{"formula": "monoclinic Rh2CrTe4", "sg": "C2/m", "xc": "r²SCAN", "r.m.s. amplitude of vibration of chromium parallel to the a axis at 298 K [angstrom]": 0.088, "rms displacement of Cr along the b axis at 298 K [angstrom]": 0.097, "rms thermal displacement of Cr atoms parallel to c at 298 K [angstrom]": 0.100, "r.m.s. amplitude of vibration of rhodium parallel to the a axis at 298 K [angstrom]": 0.089, "rms displacement of Rh along the b axis at 298 K [angstrom]": 0.079, "rms thermal displacement of Rh atoms parallel to c at 298 K [angstrom]": 0.076}
{"formula": "tetragonal Sr6BP5O20", "sg": "I-4c2", "xc": "r²SCAN", "enthalpy of formation [eV atom⁻¹]": -3.04}